Crystal & Symmetry & Theory & Remark & Electronic DOS in a window of about ±0.2 eV centered on the Fermi energy [states/eV per atom] \\
\hline
HfMgTi$_2$Sb$_2$ & I4mm, #107 & DFT (PBEsol) & doubtful: the average over energy may be far from the value at the Fermi level itself, and can even change the other way & 0.898 \\